tetragonal Ti2HfCN2 (No. 139)
functional: PBEsol
basal-plane ρλ: 8.639 10⁻¹⁶ Ω m²
ρ × λ parallel to the c axis: 8.057 10⁻¹⁶ Ω m²
Poisson's ratio (Hill): 0.212
speed of sound (longitudinal, polycrystalline): 8.004 km s⁻¹
polycrystalline shear wave velocity: 4.836 km s⁻¹
elastic Debye temperature θ_D: 730.3 K

NiAs-type nickel bismuthide
functional: PBEsol
basal-plane ρλ: 7.995 10⁻¹⁶ Ω m²
ρ × λ parallel to the c axis: 10.68 10⁻¹⁶ Ω m²

hexagonal close-packed titanium
functional: PBE
basal-plane ρλ: 12.43 10⁻¹⁶ Ω m²
ρ × λ parallel to the c axis: 9.886 10⁻¹⁶ Ω m²

rhombohedral TiNbCN (No. 160)
functional: PBEsol
basal-plane ρλ: 7.181 10⁻¹⁶ Ω m²
ρ × λ parallel to the c axis: 12.61 10⁻¹⁶ Ω m²

δ′-NbN (P63/mmc), at 20 GPa
functional: PBE
basal-plane ρλ: 23.77 10⁻¹⁶ Ω m²
ρ × λ parallel to the c axis: 16.16 10⁻¹⁶ Ω m²

rhombohedral HfSiCN (No. 160)
functional: PBEsol
basal-plane ρλ: 11.20 10⁻¹⁶ Ω m²
ρ × λ parallel to the c axis: 11.28 10⁻¹⁶ Ω m²

tetragonal lanthanum dicarbide (No. 139), at 8 GPa
functional: PBE
basal-plane ρλ: 13.77 10⁻¹⁶ Ω m²
ρ × λ parallel to the c axis: 9.294 10⁻¹⁶ Ω m²

tetragonal NiAgIr2 (No. 99)
functional: PBE
basal-plane ρλ: 6.893 10⁻¹⁶ Ω m²
ρ × λ parallel to the c axis: 9.851 10⁻¹⁶ Ω m²

tetragonal IrPtAl2 (No. 123), on the lattice of CoPtAl2
functional: PBEsol
basal-plane ρλ: 10.91 10⁻¹⁶ Ω m²
ρ × λ parallel to the c axis: 8.620 10⁻¹⁶ Ω m²